Compound  System  Theory  Remark  Fermi contact term of the ¹H hyperfine interaction [MHz]  ¹H A-tensor principal value (smallest by absolute value) [MHz]  Middle eigenvalue of the ¹H hyperfine matrix (ordered by magnitude) [MHz]  Largest-magnitude eigenvalue of the ¹H hyperfine matrix [MHz]
a-In–Ga–Zn–O with cation ratio In:Ga:Zn = 10:1:1  H atom (neighbours Zn at 1.75 Å (which has 4 O), In at 2.23 Å (5 O); nearest O at 2.20 and 2.45 Å) with the most spin in its sphere at interstitial H (charge 0; as H on metal; nearest metals Zn at 1.7 Å, In at 2.2 Å, In at 2.8 Å, In at 3.0 Å and Ga at 3.2 Å)  LAK on r²SCAN geometries  a learned potential made the glass; the structure isn't a minimum in HSE06; this form is never the stable one in HSE06  782  779  780  786